First-principles data

At the r2SCAN level, Nb2CoPt (P4/mmm, No. 123) shows a dNN(Nb–Co) of 2.79 Å and a dNN(Nb–Pt) of 2.79 Å.